{"formula": "reaction Ru(CH3NC(CH2)NCH3)(Me-amd)* → Ru(Me-amd)* + CH3NC(CH2)NCH3* on Ru(10-11)", "case": "Me-amd: N,N'-dimethylacetamidinate", "xc": "harmonic transition-state theory on RPBE//rev-vdW-DF2", "remark": "no saddle was found on the path", "log10(k_f/s⁻¹) at 200 °C": -4.8, "log10(k_f/s⁻¹) at 300 °C": -1.4, "log10(k_f/s⁻¹) at 400 °C": 1.1, "log10 of the backward rate constant in site⁻¹ s⁻¹ at 300 °C and unit coverages": -0.4}
{"formula": "monoclinic HfO2", "sg": "P21/c", "case": "C on O's site next to N on O's site, charge 0, spin 1/2, on the O site with 4 Hf at a mean 2.20 Å and the O site with 3 Hf at a mean 2.08 Å, about C1 symmetry, nucleus: N with 1 C at 1.46 Å and 4 Hf at 2.09 to 2.55 Å, part of the defect, 1.46 Å from the atom with the most spin", "xc": "r2SCAN on HSE06 geometries", "remark": "this charge is never the stable one; in a test radical the isotropic part was over 25% off the all-electron value", "a_iso(¹⁴N) [MHz]": 8.73, "¹⁴N anisotropic hyperfine constant b (A∥ = a + 2b) [MHz]": 7.28}
{"formula": "Si2ON2", "sg": "Cmc21", "case": "Zr on Si's site", "xc": "HSE06 hybrid DFT", "remark": "this charge state isn't settled", "d_NN(Zr–O) at q = 0 [Å]": 1.92, "displacement of Zr from the lattice site in charge state 0 [Å]": 0.22, "d_NN(Zr–O) at q = -2 [Å]": 1.93, "displacement of Zr from the lattice site in charge state -2 [Å]": 0.55, "d_NN(Zr–O) at q = -3 [Å]": 2.03, "displacement of Zr from the lattice site in charge state -3 [Å]": 0.49}
{"formula": "the aqueous conversion of [Sr(OH)(H2O)7]⁺ (distorted square antiprismatic, singlet) to [Sr(OH)(H2O)6]⁺ (pentagonal bipyramidal, singlet)", "case": "balanced by liquid water", "xc": "PBE0-D3(BJ)/SMD//B3LYP-D4 with no outer waters", "remark": "not checked against measurements", "standard Gibbs energy change at 25 °C [kJ mol⁻¹]": 9.5}
{"formula": "a single Mo adatom on Mo(110) with Pb in a quarter of its top layer", "xc": "transition-state theory on PBEsol with r2SCAN+rVV10's prefactor", "remark": "not checked against measurements; the adatom is metastable, as it's lower once it enters or rearranges the surface; the added element's arrangement is assumed", "site-to-site jump frequency per path along the easiest direction at 25 °C [s⁻¹]": 5.7e-14, "site-to-site jump frequency per path along the easiest direction at 100 °C [s⁻¹]": 9.6e-09, "site-to-site jump frequency per path along the easiest direction at 250 °C [s⁻¹]": 0.0086, "site-to-site jump frequency per path along the easiest direction at 400 °C [s⁻¹]": 17}
{"formula": "aqueous conversion of [ScF2(H2O)4]⁺ (octahedral, singlet) to [ScF2(H2O)6]⁺ (dodecahedral, singlet)", "case": "mass-balanced with liquid-phase water", "xc": "LC-ωPBE-D3(BJ)/SMD//B3LYP-D4 with no outer waters", "remark": "not checked against measurements", "standard Gibbs energy change at 25 °C [kJ mol⁻¹]": 47.0}
{"formula": "copper", "sg": "Fm-3m, no. 225", "case": "interstitial C paired with Mg substituting for Cu, supercell size: 108 sites", "xc": "PBEsol on rescaled r2SCAN geometries", "remark": "not checked against measurements; only an order of magnitude, with no vibrational entropy", "log₁₀ K_pair at 100 °C (dilute-limit equilibrium ratio of pair concentration to the product of isolated-solute concentrations, all per host atom)": 2.9, "log₁₀ K_pair at 400 °C (dilute-limit equilibrium ratio of pair concentration to the product of isolated-solute concentrations, all per host atom)": 2.1}
{"formula": "the gas-phase dissociative ionization e⁻ + InMe3(NH3) → InMe3⁺ + NH3 + 2 e⁻", "xc": "PBE0-D3(BJ)//ωB97X-D3(BJ)", "remark": "not checked against measurements", "E_th (thermochemical, 0 K) [eV]": 8.51}
{"formula": "low-quartz SiO2 (0001) surface capped with F at 9.7 atoms per nm²", "case": "etch step (*O)SiF3 + HF(g) + HF(g) → *OH + HF(g) + SiF4(g) (HF breaking the last Si-O back bond, with a second HF as the proton's relay; once the site has reacted with 1 HF), cell area 1.44 nm²", "xc": "r2SCAN+rVV10", "remark": "the saddle covers only a later part of the step", "Si-F distance at the transition state (a bond that the reaction forms) [Å]": 1.87, "F-H distance at the transition state (a bond that the reaction forms) [Å]": 1.38, "O-H distance at the transition state (a bond that the reaction forms) [Å]": 1.73, "F-H distance at the transition state (a bond that the reaction breaks, shorter of two) [Å]": 0.97, "F-H distance at the transition state (a bond that the reaction breaks, longer of two) [Å]": 1.00, "scissile Si–O bond length in the transition structure [Å]": 1.78}
{"formula": "InGaZnO4 (amorphous, quench rate = 270 K/ps)", "case": "Ga atom (bonded to 4 O; 2.32 Å from the defect) at interstitial H (charge +1; as a hydroxyl; nearest metals Ga at 2.3 Å, Zn at 2.5 Å, Zn at 2.6 Å, Ga at 2.6 Å and Zn at 2.8 Å)", "xc": "LAK on r2SCAN geometries", "remark": "such values missed their lab check; a learned potential made the glass; includes a lasting rearrangement of the glass", "quadrupole interaction constant C_Q of the ⁷¹Ga nucleus [MHz]": 12.8}
{"formula": "single gas-phase pair of neutral Rb and Au atoms", "case": "ΔE = E_pair − ΣE_atom, lowest electronic state identified", "xc": "scalar-relativistic r2SCAN", "remark": "not checked against measurements", "energy relative to the separated atoms at R = 0.8 Å [eV]": 646.8, "energy relative to the separated atoms at R = 0.9 Å [eV]": 396.2, "energy relative to the separated atoms at R = 1 Å [eV]": 245.9, "energy relative to the separated atoms at R = 1.1 Å [eV]": 155.3, "energy relative to the separated atoms at R = 1.2 Å [eV]": 99.63, "energy relative to the separated atoms at R = 1.3 Å [eV]": 64.54}
{"formula": "solid Sn(C8H15N2)2 (C8H15N2 has SMILES CC(C)(C)N=C1CCC[N-]1)", "case": "crystal of discrete molecules packed in P21/c, 4 f.u. in the primitive cell", "xc": "rev-vdW-DF2", "mean Sn–N bond distance [Å]": 2.317, "nearest C–H distance between neighboring molecules [Å]": 2.64, "shortest nonbonded H...H distance between molecules [Å]": 2.13, "nearest N–H distance between neighboring molecules [Å]": 2.80, "nearest Sn–C distance between neighboring molecules [Å]": 3.91}
{"formula": "gas-phase reaction Zn(acac)2 → Zn(acac) + acac", "case": "acac: acetylacetonato", "xc": "a collision-limit estimate on ωB97M-V//PBE0-D3(BJ)", "remark": "not checked against measurements", "log10 of the upper limit to the high-pressure-limit rate constant (s⁻¹) at 200 °C": -24.6, "log10 of the upper limit to the high-pressure-limit rate constant (s⁻¹) at 300 °C": -16.5, "log10 of the upper limit to the high-pressure-limit rate constant (s⁻¹) at 400 °C": -10.9}
{"formula": "reaction TaCp(CO)4(g) + Si2Cl6(g) + 11/2 H2(g) → TaSi2(s) + 5/2 C2H4(g) + 4 CO(g) + 6 HCl(g)", "xc": "optB88-vdW//rev-vdW-DF2", "remark": "this method missed its lab check, putting depositions too far uphill", "electronic energy change of the reaction, ΔE [eV]": 7.34, "thermodynamic driving force as ΔG of reaction at 200 °C, each gas at 1 bar [eV]": 3.52, "thermodynamic driving force as ΔG of reaction at 300 °C, each gas at 1 bar [eV]": 2.71, "thermodynamic driving force as ΔG of reaction at 400 °C, each gas at 1 bar [eV]": 1.92}
{"formula": "gas-phase reaction Cu(iPr-fmd)2 → Cu(iPr-fmd) + iPr-fmd", "case": "iPr-fmd: N,N'-diisopropylformamidinato", "xc": "PBE0-D3(BJ)", "Cu-N internuclear distance to the outgoing ligand in the undissociated reactant [Å]": 2.012, "summed Wiberg-Mayer bond order to the departing ligand": 0.63, "total Bader charge of the departing ligand in the reactant complex [e]": -0.55, "electronic bond dissociation energy without fragment relaxation [kJ mol⁻¹]": 308}
{"formula": "clean (110) surface of RuAl", "case": "surface Ru atom (bonded to H, 6 Al and 4 Ru, and to Si of the adsorbate; 0.1 Å above the adsorbate-free surface's top heavy atom; one of 2 alike) beside reacted SiH4 (split into SiH2 (on Ru) and 2 × H (on Ru)), adsorbed at a surface density of 1.00 × 10¹⁴ per cm²", "xc": "PBEsol ΔSCF on r2SCAN+rVV10 geometries", "remark": "its lab check passed, but had no case like this; its calibration, in a metal, may not carry over; other products may be lower", "binding energy of the Ru 3d5/2 photoemission line (zero at the Fermi level, calibrated using one measured line) [eV]": 278.91}
{"formula": "loss of one H atom from adsorbed W(CH3)6 to the W(110) surface, leaving W(CH2)(CH3)5* and H*", "xc": "r2SCAN+rVV10//rev-vdW-DF2", "remark": "the same calculation in rev-vdW-DF2 missed its lab check; a reactant or product has no intact minimum", "E_a from the adsorbed reactant [eV]": 0.43, "TS energy vs. gas-phase reactant [eV]": -0.62}
{"formula": "Ta4N3", "sg": "I4/mmm", "case": "dissolved Ni, an ordered alloy, rich limits set by the pure elements or spontaneous vacancies, ignoring other compounds", "xc": "PBEsol on r2SCAN geometries", "remark": "the same calculation in r2SCAN missed its lab check", "Ta-rich equilibrium activation enthalpy of diffusion via V_Ta, with its most stable site as the zero of energy [eV]": 4.74, "activation energy for Ta-vacancy-mediated diffusion at equilibrium under N-rich conditions, referenced to the most stable site [eV]": 3.73}
{"formula": "amorphous In-Ga-Zn-O (In:Ga:Zn = 2:1:1)", "case": "O atom (bonded to 2 In and 1 Zn; 3.95 Å from the defect) at interstitial H (charge -1; as H on metal; nearest metals Ga at 1.5 Å, In at 2.3 Å, In at 2.9 Å, In at 3.1 Å and In at 3.3 Å)", "xc": "r2SCAN meta-GGA", "remark": "not checked against measurements; a learned potential made the glass; usually not the lowest form at this charge; includes a lasting rearrangement of the glass; without the cell's charged background, about 0.2 eV higher per unit of positive charge; with the core hole its sign may differ", "O 1s BE shift (initial state only) vs. mean O BE of the defect-free film [eV]": -0.18, "O 1s BE shift (initial state only, same atom, defective minus pristine) [eV]": -0.08}
{"formula": "hexafluorobutadiene adsorbed on β-Si3N4(0001) with 6.0 F and 6.0 NH per nm²", "case": "coverage 0.67 per nm², intact", "xc": "RPBE-D3//r2SCAN+rVV10", "remark": "not checked against measurements", "electronic adsorption energy ΔE_ads, exothermic negative [eV]": -0.35}
{"formula": "SiCl3⁻ formation by electron attachment to gas-phase SiFCl3 with loss of a neutral fluorine atom", "xc": "r2SCAN-D4//ωB97X-D3(BJ)", "remark": "not checked against measurements", "E_th (thermochemical, 0 K) [eV]": 3.74}
{"formula": "wurtzite Al0.83Sc0.17N doped with 16.7% In on the cation sites", "case": "zero stress, one Al32Sc8In8N48 special quasirandom structure (SQS)", "xc": "HSE06 hybrid DFT", "remark": "this method missed its lab check", "theoretical VBM–CBM gap (counting any defect levels) [eV]": 3.99}
{"formula": "aqueous conversion of [Cu(C2HO4)(H2O)5]⁺ (octahedral, doublet, ligand bound by 1 carboxyl O, protonated at carboxyl O) to [Cu(C2HO4)(H2O)4]⁺ (square pyramidal, doublet, ligand bound by 1 carboxyl O, protonated at carboxyl O)", "case": "balanced by liquid water; ligand, in any protonation state: oxalate", "xc": "ωB97M-V/SMD//B3LYP-D4 with no outer waters", "remark": "not checked against measurements", "standard Gibbs energy change at 25 °C [kJ mol⁻¹]": 2.3}
{"formula": "YNiIn2", "sg": "Cmcm", "case": "r2SCAN structure, axes a < c < b", "xc": "r2SCAN + SOC", "ballistic-limit conductance per cross-sectional area, current crossing the (111) plane [×10¹⁵ S/m²]": 0.430}
{"formula": "tantalum diboride", "sg": "P6/mmm, no. 191", "case": "interstitial aluminum (Al_i) diffusion", "xc": "r2SCAN meta-GGA", "Al magnetic moment in the lowest-energy configuration [Bohr magnetons]": 0.0, "ΔV_rel (ground state) [Å3]": 22.2, "shortest Al-B distance in the lowest-energy state [Å]": 1.98}
{"formula": "gas-phase dissociative ionization e⁻ + Al(NEtMe)2 → Al(NEtMe)⁺ + NEtMe + 2 e⁻", "xc": "r2SCAN-D4//ωB97X-D3(BJ)", "remark": "not checked against measurements", "E_th (thermochemical, 0 K) [eV]": 9.65}
{"formula": "non-crystalline Al2O3 with 7.2 surface OH groups per square nanometer", "case": "reaction Si3H8 → SiH(SiH3)2* + H*, surface cell area 1.11 nm²", "xc": "rev-vdW-DF2//r2SCAN+rVV10", "remark": "r2SCAN+rVV10 missed its lab check on barriers; a higher saddle may lie on the way; includes a surface proton's move; one patch of a glass that a learned potential made; the slab has a lower form", "transition-state energy relative to the adsorbed state [eV]": 1.45}
{"formula": "Hf–O bond cleavage in Hf(OH)2F-OHf(OH)3 (a cluster model of HfO2) by HCl in aqueous solution", "case": "microsolvated by 3 additional H2O, c(preassociated etchant) = 1 mol/L, entering ligand first adds to the metal center", "xc": "r2SCAN-D4/SMD//B3LYP-D4", "remark": "this method missed its lab check; includes the metal's uptake of water; the metal may hold too few waters; forms with a further bridge, which can be much lower, were left out", "ΔG of the reactant complex vs. separated reactants (25 °C) [kJ mol⁻¹]": -110.7, "G(TS1) − G(separated reactants) for Hf–Cl formation at 25 °C [kJ mol⁻¹]": -95.5, "Gibbs free energy of the intermediate (bond intact, new non-water ligand on the metal) relative to the separated reactants at 25 °C [kJ mol⁻¹]": -136.6, "Gibbs energy of the Hf–O cleavage transition state (TS2) at 25 °C measured from the reactants at infinite separation [kJ mol⁻¹]": -85.6, "Gibbs free energy change from the separated reactants to the product complex at 25 °C [kJ mol⁻¹]": -93.6}
{"formula": "amorphous In-Zn-O with In:Zn = 1:5", "case": "In atom (bonded to 5 O; 2.50 Å from the defect) at interstitial H (charge -1; as a hydroxyl; nearest metals Zn at 2.3 Å, Zn at 2.3 Å, In at 2.5 Å, Zn at 2.6 Å and Zn at 2.6 Å)", "xc": "HSE06 on r2SCAN geometries", "remark": "such values missed their lab check, which had only other elements; a learned potential made the glass; it may ionize in a larger cell; metals trap two of the electrons, and in HSE06 such forms are almost never as stable as charge +1; includes a lasting rearrangement of the glass", "C_Q (e²qQ/h) of ¹¹⁵In [MHz]": 178}
{"formula": "clean Si-Co-Si trilayer-terminated CoSi2(111)", "case": "surface Co atom (bonded to 7 Si, and to C of the adsorbate; 0.4 Å below the adsorbate-free surface's top heavy atom) beside intact adsorbed CF2, adsorbed at a surface density of 0.91 × 10¹⁴ per cm²", "xc": "PBEsol ΔSCF on r2SCAN+rVV10 geometries", "remark": "its lab check passed, but had no case like this; its calibration, in a metal, may not carry over; at best metastable, as a reacted form is lower", "binding energy of the Co 2p3/2 photoemission line (zero at the Fermi level, calibrated using one measured line) [eV]": 778.57}
{"formula": "SiFI3* dissociation to SiFI2* + I* on the NiSi(111) surface exposing both Ni and Si", "xc": "optB88-vdW//rev-vdW-DF2", "remark": "not checked against measurements", "reaction energy at infinite separation of the adsorbed species [eV]": -1.71}
{"formula": "Si(110) with adsorbed H covering the rest of the surface", "case": "band of the antisymmetric Si-H stretch of SiH3 bonded to Ge (one mode per cell) at the reacting site after the step SiH4(g) → SiH3* + H* (at two bonded surface atoms (bare Ge and bare Ge)), 1.3 nm² surface cell", "xc": "DFT (PBEsol)", "remark": "not checked against measurements; the product may have lower forms", "I_IR per cell (E ⊥ surface) [km/mol]": 0.1}